According to r2SCAN meta-GGA, trigonal B2NP in P3m1 has a mean electron effective mass of 0.41 m_e.

At the r2SCAN meta-GGA level, a sheet of ZrSSe (+0.5% biaxial strain in its plane) shows a mean electron effective mass of 0.45 m_e.

According to LDA+U, hexagonal ordered Sn0.5Si0.5O2 in P63mc (constrained to the GeSiO4 lattice) (remark: doubtful: this method may have relaxed the cell to another structure than the given one) has a mean electron effective mass of 0.92 m_e.

At the DFT (PBEsol) level, orthorhombic ordered AlP0.4As0.6 in Imm2 (remark: doubtful) shows a mean electron effective mass of 0.33 m_e.

According to r2SCAN+D3(BJ), rhombohedral ordered AlP0.2As0.8 in R3m has a mean electron effective mass of 0.32 m_e.

According to PW91, BSb in F-43m has a mean electron effective mass of 0.33 m_e.

At the optB88-vdW level, hexagonal ScN in P63/mmc ((0001) plane strained biaxially by -0.75%) shows a mean electron effective mass of 0.37 m_e.

According to PBEsol+D3(BJ), Be3CdS2Te2 in R3m has a mean electron effective mass of 0.28 m_e.

At the r2SCAN meta-GGA level, a nanosheet of In6Se5S (uniaxial strain of -1% parallel to the shortest primitive vector) shows a mean electron effective mass of 0.21 m_e.

At the DFT (PBE) level, rhombohedral Li6TeO6 in R-3 ((0001) plane strained biaxially by +2.4%) shows a mean electron effective mass of 0.72 m_e.

At the r2SCAN meta-GGA level, BCT-ZnO ((001) plane strained biaxially by +1%) shows a mean electron effective mass of 0.20 m_e. As measured, unstrained ZnO (hexagonal (C6v), P63mc) has an electron mass of 0.28 m_e (single crystal).

According to DFT (PBEsol), rhombohedral BaMnO3 in R3m ((0001) plane strained biaxially by +1.5%) has a mean electron effective mass of 2.55 m_e.

At the GLLB-SC level, triclinic BaPb2As2O8 in P1 (under biaxial strain of +2% in the (010) plane, other dimensions fixed) shows a mean electron effective mass of 0.60 m_e.

According to PBE+D4, orthorhombic Al2NP in Pmc21 has a mean electron effective mass of 0.25 m_e.

At the DFT (PBE) level, trigonal Cd2ZnS2Se in P3m1 shows a mean electron effective mass of 0.11 m_e.

According to mBJ, orthorhombic HgInGaTe4 in Aem2 (remark: doubtful) has a mean electron effective mass of 0.14 m_e.